Computed values

crystal, space group, system, lab value, method, remark, result
RhMg₂Si, P6₃/mmc, -, -, DFT (r2SCAN), -, calculated band-gap energy 0.00 eV
SnGaMn, -, "(001) surface slab, approximately 12 Å thick, with In on the outermost Sn sites", -, TASK, -, DOS within ~0.2 eV of EF 0.450 states/eV per atom; spin polarization around the Fermi energy -5.39 %; maximum spin magnetic moment on a single atom 3.667 μB
GaCd₂AgSe₄, Cm, -, "GaCd2AgSe4 (phase not stated): band gap 1.7 eV (293 K, approximate value)", HSE03, -, calculated band-gap energy 0.49 eV
Co₃Mo₄, P6/mmm, -, -, DFT (r2SCAN), -, formation energy per atom 0.13 eV/atom
PbCdNaKS₄, C2, -, -, hybrid DFT (HSE06), -, calculated band-gap energy 2.32 eV
Zr2Pt2Ga, C2/c, "(100) surface, 4.4 Å film", -, DFT (LDA), -, work function φ 3.46 eV
AuHf₃N, Pm3̄m, "neutral missing Au atom, supercell of 40 atoms", -, DFT (r2SCAN), -, average outward relaxation of the first-neighbor shell around the defect -0.005 Å; maximum host-atom displacement 0.007 Å
wolframite WNiO₄, -, "substitutional Bi on the Ni site, substitution level 1/4", -, DFT (r2SCAN), not the ground state, energy of substitution 1.95 eV
AlInV₄C₂, P6̄m2, "neutral missing C atom, 32-atom cell, μi = μi(pure element)", -, MACE-MPA-0 (machine-learned potential), -, E_form 2.65 eV
CaRhGa3, I4mm, "(100) surface, 6.3 Å film", -, optB88-vdW, -, work function φ 3.97 eV
In₄AgZr₅, P4/mmm, -, -, DFT (r2SCAN), -, cell parameter a 3.138 Å; c-axis lattice parameter 21.80 Å; D_calc 7.912 g/cm³; average distance from each atom to its closest neighbor 3.093 Å; minimum interatomic distance 3.002 Å
Co₂RhMo, P3m1, "(112̄0) surface plane, slab thickness = 5.3 Å", -, DFT (r2SCAN), -, total magnetic moment per atom 0.99 Bohr magnetons per atom
zinc-blende MgS, -, -, -, DFT-PBEsol, -, longitudinal wave velocity of the polycrystalline aggregate 6.312 km/s; polycrystalline shear wave velocity 2.962 km/s; elastic Debye temperature θD 351.5 K
HgTeO3, P-1, "Ga substituting for Hg (5-fold site), 1 in 8", -, SevenNet-l3i5+D3(BJ) (machine-learned potential), -, energy of substitution -3.17 eV
MoSi2-type AlCr₂, -, "substitutional vanadium on the Al site, substitution level 1/9", -, DFT (r2SCAN), -, cell parameter a 2.918 Å; c-axis lattice parameter 8.674 Å; average bond length at the dopant site (14 nearest neighbors) 2.691 Å; change in average atomic volume -0.288 %
V6IrGe, Pm-3, "neutral Ir vacancy, 32-atom cell", -, DFT (LDA), -, DOS within ~0.4 eV of EF 1.151 states/eV per atom